DFT results

The reaction SiH2Cl* → SiH* + HCl(g) (elimination from an adsorbed fragment; the group's Cl leaves with one of its own H atoms) at two bonded surface atoms (Ge-SiH2Cl and Ge-H) on Si(110) surface with its remaining dangling bonds terminated by H (1.25 nm² slab cell) was studied in transition-state theory on ωB97M-V//r2SCAN+rVV10 (remark: not checked against measurements; the products lie above the transition state), where its log10 of k in 1/s for the activated step at a temperature of 400 °C equals -9.0, its log10 of k in 1/s for the activated step at a temperature of 600 °C equals -3.9, its log10 of k in 1/s for the activated step at a temperature of 800 °C equals -0.6 and its log10 of k in 1/s for the activated step at a temperature of 1000 °C equals 1.7. Within r2SCAN ΔSCF on r2SCAN+rVV10 geometries, a surface Co atom (bonded to 7 Si, and to Si of the adsorbate; 0.4 Å below the adsorbate-free surface's top heavy atom) beside reacted SiH3(NiPr2) (split into C6H16NSi (on Co and Si) and H (on Co and Si)) on bare CoSi2(111) slab whose topmost trilayer is Si–Co–Si (adsorbed at a surface density of 0.91 × 10¹⁴ per cm²) (remark: its lab check passed, but had no case like this; its calibration, in a metal, may not carry over; other products may be lower) is found to have a Co 2p3/2 BE (vs. E_F, one-point calibration to experiment) of 778.68 eV. Within DFT-r2SCAN, an O atom (bonded to 2 In and 2 Zn; 2.76 Å from the defect) at an O vacancy holding two H (charge 0; as two H on metals; the missing O was bonded to 2 Ga and 1 Zn; nearest metals Ga at 1.9 Å, Zn at 2.1 Å, Ga at 2.2 Å, In at 3.4 Å and Ga at 3.7 Å) in low-density amorphous structure of InGaZnO4 at 5.24 grams per cubic centimetre (remark: not checked against measurements; a learned potential made the glass; with the core hole its sign may differ) is found to have an initial-state O 1s core-level binding energy shift relative to the O average in the defect-free film of -0.20 eV and an initial-state ΔBE(O 1s) vs. the same atom without the defect of 0.17 eV. an O vacancy with added NH near the interface of amorphous SiO2 on amorphous InGaZnO4 (3.3 Å into the amorphous InGaZnO4 from interface 1) was studied in DFT-HSE06 (remark: one site in one model; the passivant doesn't stay bonded at the defect), where its net spin moment of the cell at charge +3 equals 1 μB and its largest Hirshfeld-projected spin on any one atom, an N atom, charge state +3 equals 0.63 μB. gaseous GeMe(OH)2 (name: dihydroxo(methyl)germanium) was studied in ωB97M-V//ωB97X-D3(BJ), where its weight of Ge-centered 4p orbitals in the relaxed anion's excess-electron orbital equals 41 %, its weight of Ge-centered 4s orbitals in the relaxed anion's excess-electron orbital equals 23 %, its weight of C-centered 2p orbitals in the relaxed anion's excess-electron orbital equals 12 %, its weight of O-centered 2p orbitals in the relaxed anion's excess-electron orbital equals 12 %, its weight of H-centered 1s orbitals in the relaxed anion's excess-electron orbital equals 6 % and its root-mean-square (RMS) radius of the orbital occupied by the extra electron in the geometry-optimized anion equals 1.9 Å. Within HSE06-D3(BJ)//r2SCAN+rVV10, the ligand transfer F* + TiCl4 → Cl* + TiFCl3, which hands Cl to a top Hf atom (originally bonded to 5 F and 3 O) on fluorinated monoclinic HfO2(-111), with 18.3 F per nm² (1.31 nm² cell) (remark: not checked against measurements; the starting site has a lower form; the surface is metastable, as it has a lower form) is found to have a binding energy of the reactant on the surface before reaction (negative if bound) of -0.82 eV and an energy change from the separated reactants to the products as adsorbed, desorption not included of -0.47 eV. Within rev-vdW-DF2, an adlayer of MeCp on Si-terminated PtSi(011) (axes b < a < c) (simulation cell of 1.58 nm² in the surface plane) is found to have a Φ(θ = 0.6 nm⁻²) of 4.61 eV, an average net Bader charge on each adsorbate at 0.6 nm^-2 of -1.07 e, a Φ(θ = 1.3 nm⁻²) of 4.30 eV, an average net Bader charge on each adsorbate at 1.3 nm^-2 of -1.12 e, a Φ(θ = 1.9 nm⁻²) of 4.06 eV and an average net Bader charge on each adsorbate at 1.9 nm^-2 of -1.15 e. Within r2SCAN+rVV10, polar orthorhombic HfO2 (space group 29) with cation-site Ca at 9.38% and compensating O vacancies on 4.69% of the O sublattice (fully relaxed, single Hf29Ca3O61 SQS) (remark: the polar phase is strongly distorted; a more distorted form of the stress-free polar phase is lower) is found to have an average effective coordination number of Ca of 6.6, an average bond length of Ca of 2.339 Å, an average effective coordination number of Hf of 6.5, an average bond length of Hf of 2.123 Å, an average effective coordination number of O of 3.4 and an average bond length of O of 2.133 Å. Within ωB97M-V//r2SCAN+rVV10, SiH3Cl on clean Ge(100)-p(2×2) with buckled dimers (coverage 0.78 per nm², reacted: split into SiH3 (on Ge) and Cl (on Ge), 1 Si-Cl bond opened) (remark: the same calculation in r2SCAN+rVV10 missed its lab check; other products may be lower) is found to have a reactive adsorption energy relative to the gas-phase molecule (negative = exothermic) of -1.58 eV. Within r2SCAN on r2SCAN+rVV10 geometries, a surface Ga atom (bonded to 3 N, and to Cl of the adsorbate; level with the adsorbate-free surface's top heavy atom) beside reacted SiH2Cl2 (split into ClH2Si (on Ga and N) and Cl (on Ga)) on clean GaN(10-10) slab (adsorbed at a surface density of 1.01 × 10¹⁴ per cm²) (remark: other products may be lower) is found to have an atoms-in-molecules (AIM) charge on Ga in the ground state of 1.63 e and a final-state Bader charge of Ga, including the core-hole charge of 1.94 e. CH3NCH* → CH3N* + CH* on W(110) was studied in r2SCAN+rVV10//rev-vdW-DF2 (remark: the same calculation in rev-vdW-DF2 missed its lab check), where its activation barrier relative to the adsorbed reactant equals 0.69 eV. V_O with added H near the a-Al2O3/a-SiO2 interface (1.2 Å into the a-Al2O3 from interface 1) was studied in DFT-HSE06 (remark: one site in one model), where its net spin moment of the cell at charge -1 equals 0.00 μB, its shortest interatomic distance from the H atom to a bonded neighbour, Al, charge state -1 equals 1.714 Å and its IAO charge on the hydrogen atom (q = -1) equals -0.27 e. Within DFT-r2SCAN, an O atom (bonded to 1 In, 1 Ga and 1 Zn; to 2 In and 1 Ga without the defect; 4.00 Å from the defect) at an O vacancy holding one H (charge -1; as H on metal; the missing O was bonded to 2 In, 1 Ga and 1 Zn; nearest metals Zn at 1.8 Å, In at 1.8 Å, Zn at 2.5 Å, In at 2.7 Å and In at 3.5 Å) in amorphous InGaZnO_x (In/Ga/Zn molar ratio 4/1/1) (remark: such values missed their lab check; a learned potential made the glass; it may ionize in a larger cell; metals trap two of the electrons, and in HSE06 such forms are almost never as stable as charge +1) is found to have an oxygen-17 quadrupolar coupling C_Q of 4.93 MHz and an EFG asymmetry parameter η of 0.53. A Ru atom (in C8H10O2Ru; bonded to 6 C, and to 2 Ru of the surface) of the adsorbed product of the step Ru(dmbd)(CO)3 → Ru(dmbd)(CO)2* + CO* (dmbd = 2,3-dimethylbutadiene) on Ru(0001), with a quarter layer of O in hcp hollows (2×2) (coverage 0.99 per nm²) was studied in RPBE ΔSCF on r2SCAN+rVV10 geometries (remark: its lab check passed, but had no case like this; the product may have lower forms; less sure for a transition metal in a compound), where its Ru 3d5/2 BE (vs. E_F, one-point calibration to experiment) equals 280.06 eV and its XPS chemical shift of Ru 3d5/2 from the substrate component equals 0.06 eV. Within HSE06-D3(BJ)//r2SCAN+rVV10, the etch step (*Si)SiF3 + HCl(g) → *SiH + SiClF3(g) (HCl breaking the last Si-Si back bond; once the site has reacted with 2 F2) on F/Si(111) at a coverage of one F on every top-layer Si atom (periodic slab with a lateral area of 1.15 nm²) (remark: r2SCAN+rVV10 missed its lab check on barriers; a lower path may exist; an adsorbed atom starts beneath the surface; may include the relief of strain in an etched pit; other bonds change too) is found to have a backward barrier from the surface-bound products of 2.80 eV. Within r2SCAN+rVV10, Ti-doped monoclinic ZrO2 (P21/c) with 6.25% of cation sites substituted (in-plane lattice fixed to the polar phase's (111) plane at +3% biaxial strain, most stable orientation of this phase, one Zr30Ti2O64 special quasirandom structure) (remark: not checked against measurements) is found to have an average clamped static dielectric constant of 23.1, a static permittivity normal to the film at fixed strain, with its long axis at about 55° to the film's normal, its twofold axis at about 55° to the film's normal and the normal within its obtuse angle of 23.4, a one third of the trace of the optical dielectric tensor of 5.13, a smallest principal value of ε_r^S (static) of 18.2, a second-largest principal static permittivity at constant strain of 24.4 and a largest principal static relative permittivity ε^S of 26.8. Within r2SCAN+rVV10, Sc-doped, O-deficient Pca2_1 HfO2 with Sc on 6.25% of cation sites and O vacancies on 1.56% (charge-compensating) plus 1.56% (uncompensated) of the O sites (zero external stress, single Hf30Sc2O62 SQS cell, concerted ferroelectric switching by O migration across the cation layers via Pbcm) (remark: this method missed its lab check; real films switch at far lower fields) is found to have an intrinsic switching field from the maximum slope of the energy path, forward of 17.8 MV/cm and an ideal coercive field from the steepest point of the switching energy profile, backward of 17.2 MV/cm. the SnS-type phase of monolayer SnS (biaxial strain of -1%, optimized from a polar starting geometry) was studied in DFT (LDA) (remark: not checked against measurements; it has no polar well), where its E_VBM − E_vac (top side) equals -4.605 eV and its conduction band minimum relative to the top vacuum level equals -3.523 eV. Within r2SCAN+rVV10, epitaxial Co strained to the in-plane lattice of Ru(0001) (3-layer film) is found to have a work function (WF) of 4.43 eV, a minimum first-layer–substrate Ru distance of 2.56 Å, a Bader atomic charge averaged over the first layer of 0.08 e, a layer-resolved Hirshfeld spin moment per atom of the top layer, absolute value of 2.00 μB and an ε_d − E_F (top layer) of -1.83 eV. Within B2GP-PLYP-D3(BJ)//ωB97X-D3(BJ), the dissociative attachment process e + NbOBr → O + NbBr⁻ in the gas phase (remark: not checked against measurements; a ground state's spin is unsure) is found to have a thermodynamic energy threshold E_thr at 0 K of 6.66 eV. Within RPBE//rev-vdW-DF2, the (213) surface of Al3Ta (No. 139) (outer planes as cut: Al/Al/Ta/Al at depths of 0.0/0.4/0.7/1.1 Å, axes: 3.8 × 3.8 × 8.6 Å) (remark: not checked against measurements) is found to have a work function of 4.1 eV. In the lab, Al3Ta (phase not stated) shows a work function of 3 eV (1500 K, approximate). the gas-phase dissociative ionization e⁻ + SnEt4 → SnEt3⁺ + C2H5 + 2 e⁻ was studied in ωB97M-V//ωB97X-D3(BJ) (remark: not checked against measurements), where its thermodynamic energy threshold E_thr at 0 K equals 8.88 eV. Gd- and Nb-codoped o-HfO2 (Pca2₁), Gd at 12.5% and Nb at 12.5% of the cation sublattice (fully relaxed, single Hf24Gd4Nb4O64 SQS) was studied in DFT-HSE06 (remark: not checked against measurements), where its one third of the trace of the optical dielectric tensor equals 4.54. Within DFT-HSE06, lanthanum-site manganese in A-type La2O3 (μ_tot(q = +1) = 3 μB, μ_tot(q = 0) = 4 μB, q = +1 in a metastable atomic configuration) (remark: one charge is never the lowest (negative U); may be a broken-symmetry spin state) is found to have a ΔQ in the one-dimensional configuration coordinate diagram (+1/0) of 3.67 amu^½ Å and a largest atom displacement on changing charge state, +1/0 of 0.20 Å.